{"formula": "hydroxylated anatase TiO2(001), with 4.7 terminal OH per nm²", "case": "C atom (in C2H6Al; bonded to 3 H and Al; C-Al 1.95 Å) of the adsorbed product of the step O-H* + AlMe3 → O-AlMe2* + CH4, coverage 0.78 per nm²", "xc": "r2SCAN on r2SCAN+rVV10 geometries", "remark": "the real surface's full reconstruction is left out; the product may have lower forms", "Bader charge of C (ground state) [e]": -0.73, "Bader charge of C (with the core hole, counting its charge) [e]": -1.36, "adsorbate's gain of Bader electrons with the core hole (which overstates the charge transfer)": 0.09}
{"formula": "gas-phase abstraction Rh(EtCp)(CO)2 + Cl → Rh(cyclo[C(CHCH3)CHCHCHCH])(CO)2 + HCl", "xc": "r2SCAN-D4//ωB97X-D3(BJ)", "remark": "the same calculation in ωB97M-V missed its lab check on transition metals' reaction enthalpies", "reaction enthalpy at 298 K [kJ/mol]": -86.4}